When trigonal In4Ga4S3Se5 (space group P3m1, no. 156) (+6.75% shear deformation between [1-100] and [0001]) is calculated with PET-OMat-S+D3(BJ) (machine-learned potential) (remark: doubtful), the elastic strain energy is -0.309 meV atom⁻¹ and the τ is -0.021 GPa.
When HfSeTe (space group P3m1) (at 2 GPa) is calculated with PBE, the total density of states (TDOS) at E_F is 0.249 states/eV per atom and the avg. Fermi velocity v_F is 4.274 10⁵ m/s.
When tetragonal Mg-Pd-Zn compound Mg2PdZn (space group P4/mmm, no. 123) (uniaxial strain ε = +1% along [001]) is calculated with revTPSS, the mean atomic volume is 16 A^3/atom.
We ran r2SCAN on a nanosheet of ordered Hf0.5Zr0.5Se2 (under an in-plane biaxial strain of +3%) and found that its VBM depth below vacuum is 6.2 eV.
We ran rev-vdW-DF2 on monoclinic zirconium triselenide (ZrSe3) (space group P2_1/m, no. 11) (uniaxial strain ε = +0.75% along [100]) and found that its elastic strain energy is 0.291 meV atom⁻¹ and its applied uniaxial stress (σ > 0 for tension) is 0.678 GPa.
We ran PBEsol on orthorhombic ScPb2TaO6 (scandium lead tantalum oxide) (space group Amm2, no. 38) (+1% [001] uniaxial strain, lateral dimensions fixed) and found that its lowest Γ-point phonon frequency excluding acoustic modes (imaginary reported as negative) is 45.64 cm^-1.
When monoclinic SnCO4 (space group C2, no. 5) (under 7.5 GPa) is calculated with PBEsol, the mean atomic volume is 10 A^3/atom.
When tetragonal Cs2PbSnI6 (cesium lead tin iodide) (space group P4/m, no. 83) ((001) in-plane biaxial strain of -3.6%, no out-of-plane cell relaxation) is calculated with PBEsol, the effective mass of electrons is 0.11 m_0.
We ran PET-MAD-S 1.6+D3(BJ) (machine-learned potential) on trigonal CuBiAsCl (space group P3m1, no. 156) and found that its mean atomic volume is 27 A^3/atom.
When C54-titanium disilicide ((010) in-plane biaxial strain of -2.4%, no out-of-plane cell relaxation) is calculated with PBEsol, the total density of states (TDOS) at E_F is 0.367 states/eV per atom and the ⟨σ_∥⟩ (tension positive) is -13.05 GPa.
We ran PBE on hexagonal ordered Sn0.5Ge0.5 (space group P6_3mc, no. 186) (biaxially strained by -1.2% in the (11-20) plane) and found that its lattice parameter along the a axis is 4.357 Å, its lattice constant c is 7.105 Å, its density is 5.392 g/cm^3, its average nearest-neighbour interatomic distance is 2.667 Å, its d_min(Ge–first shell) is 2.667 Å and its first-shell Ge bond distance (max.) is 2.678 Å.
When cubic ordered Sn0.5Si0.5O2 (space group F-43m, no. 216) is calculated with PBEsol+U, the mean atomic volume is 22 A^3/atom.
When hexagonal WReS2Se2 (space group P-6m2, no. 187) is calculated with LDA, the net spin moment is 0.0 μ_B/atom.
When rhombohedral Cu-Al compound CuAl (space group R-3m, no. 166) is calculated with PBE, the density is 5.361 g/cm^3, the average nearest-neighbour interatomic distance is 2.566 Å, the lattice parameter along the a axis is 2.789 Å, the lattice constant c is 24.97 Å and the average distance from the Cu site to its 12 nearest neighbors is 2.679 Å. Experimentally, CuAl (η, C2/m) has a density of 5.31 g/cm³.
We ran PBEsol on tetragonal Mn-Fe-Co-Ni compound Mn2FeCoNi12 (space group I4/mmm, no. 139) and found that its ΔH_f is -0.1 eV/atom.
We ran PBE on Sr2TiNbSe6 (space group P4/mmm) and found that its mean atomic volume is 26 A^3/atom.
We ran PBE on rhombohedral Cd2BiCl (cadmium bismuth chloride) (space group R3m, no. 160) (fixed Hg2BiCl cell) and found that its average nearest-neighbour interatomic distance is 2.873 Å and its average distance from the Cd site to its 4 nearest neighbors is 2.950 Å.
When wurtzite germanium carbide (under 4.5 GPa) is calculated with PBEsol, the mean atomic volume is 12 A^3/atom.
We ran LAK on rhombohedral RuCo4Si10 (ruthenium cobalt silicide) (space group R-3m, no. 166) (uniaxial strain ε = +1.5% along [0001]) and found that its DOS within ~0.4 eV of E_F is 0.332 states/eV per atom.
We ran PBE on rhombohedral ScGa2AlO6 (scandium gallium aluminum oxide) (space group R3, no. 146) (remark: doubtful) and found that its hole eff. mass (directional harmonic avg.) is 2.343 m_0.
When orthorhombic ordered Mg0.5Zn0.5O (space group Cmmm, no. 65) (biaxially strained by +0.8% in the (001) plane) is calculated with vdW-DF-cx+U, the elastic strain energy is 0.519 meV atom⁻¹ and the ⟨σ_∥⟩ (tension positive) is 1.073 GPa.
We ran PBE on tetragonal HfTlAlAs2 (hafnium thallium aluminum arsenide) (space group P-4m2, no. 115) and found that its mean atomic volume is 28 A^3/atom.
When orthorhombic Mn-Pd-Ni compound MnPdNi2 (space group Pmmm, no. 47) is calculated with PET-OMat-S (machine-learned potential), the frequency of the highest optical mode at Γ in the computed cell is 288.1 cm^-1.
We ran rev-vdW-DF2 on monoclinic ordered MoSe0.25Te1.75 (space group Pm, no. 6) (biaxially strained by -1.5% in the (001) plane) (remark: doubtful) and found that its effective mass of electrons is 0.46 m_0.